DFT results

HCOOH adsorbed on the clean MgO(100) surface, molecular adsorption, coverage 0.71 nm⁻²
functional: ωB97M-V//r²SCAN+rVV10
remark: at best metastable, as a reacted form is lower in r2SCAN+rVV10
electronic adsorption energy ΔE_ads, exothermic negative: -0.55 eV

AlMe2(OiPr) adsorbed on a free monolayer of MoS2, coverage 0.72 per nm², intact
functional: RPBE-D3//r²SCAN+rVV10
remark: not checked against measurements; counts from the monomer, though the vapour can be largely dimers
electronic adsorption energy ΔE_ads, exothermic negative: -0.72 eV

Me2O adsorbed on hydroxylated α-Al2O3(0001), with 15.3 bridging OH per nm², molecular adsorption, coverage 0.73 nm⁻²
functional: ωB97M-V//r²SCAN+rVV10
remark: not checked against measurements
electronic adsorption energy ΔE_ads, exothermic negative: -0.53 eV

atomic N adsorbed on Si(100)-(2×1), with one Cl on each dimer atom, coverage 0.85 per nm²
functional: rev-vdW-DF2//r²SCAN+rVV10
remark: not checked against measurements; the gap nearly closes, so it's sensitive to the cell and method; a bond of the surface opens
electronic adsorption energy ΔE_ads, exothermic negative: -5.02 eV
adsorption energy relative to ½ N2: 0.14 eV

SiH2(NHtBu)2 adsorbed on α-quartz SiO2(0001) with 9.7 geminal silanols per nm², molecular adsorption, coverage 0.70 nm⁻²
functional: r²SCAN+rVV10
remark: this method missed its lab check
electronic adsorption energy ΔE_ads, exothermic negative: -0.89 eV

SiH2Cl2 on Si0.5Ge0.5(100) with Si–OH and Ge–H on every dimer, arranged on alternate sides of the row, molecular adsorption, coverage 0.82 nm⁻²
functional: r²SCAN+rVV10
remark: not checked against measurements; one random arrangement of the alloy
electronic adsorption energy ΔE_ads, exothermic negative: -0.51 eV

AlH3(N(CH3)3) adsorbed on Al-terminated RuAl(100) precovered with 2.5 acac per nm², 1.61 nm² cell, acac: acetylacetonate
functional: r²SCAN+rVV10//rev-vdW-DF2
remark: the same calculation in rev-vdW-DF2 missed its lab check on clean surfaces
adsorbate binding energy (negative = attractive): -2.15 eV

H2O on amorphous Si3N4 bearing NH2 and NH at 4.3 and 4.3 per nm², respectively, molecular adsorption, coverage 0.86 nm⁻²
functional: rev-vdW-DF2//r²SCAN+rVV10
remark: not checked against measurements; one small patch, and a learned potential made the glass; the surface is metastable, as it has a lower form
electronic adsorption energy ΔE_ads, exothermic negative: -0.71 eV

CH4 adsorption on chlorinated monoclinic HfO2(-111) bearing 2.3 μ1-Cl and 6.9 μ2-Cl per nm², molecular adsorption, coverage 0.76 nm⁻²
functional: rev-vdW-DF2//r²SCAN+rVV10
remark: not checked against measurements
electronic adsorption energy ΔE_ads, exothermic negative: -0.14 eV

chd adsorbed on Ru(0001), chd: 1,3-cyclohexadiene
functional: r²SCAN+rVV10//rev-vdW-DF2
remark: the same calculation in rev-vdW-DF2 missed its lab check
adsorbate binding energy (negative = attractive): -2.89 eV
formation energy referenced to gas-phase CH4 and H2: 4.51 eV

surface-bound SiCl2I2 on silicon-terminated NbSi2(10-12)
functional: optB88-vdW//rev-vdW-DF2
remark: the same calculation in rev-vdW-DF2 missed its lab check
adsorbate binding energy (negative = attractive): -0.75 eV
E_f (vs. HCl(g), SiH4(g), HI(g), H2(g)): -3.70 eV

SiCl4 on Si-terminated RhSi(011) in the MnP structure, indexed with b < a < c
functional: rev-vdW-DF2
remark: this method missed its lab check
adsorbate binding energy (negative = attractive): -0.43 eV
formation energy relative to HCl(g), SiH4(g) and H2(g): -3.59 eV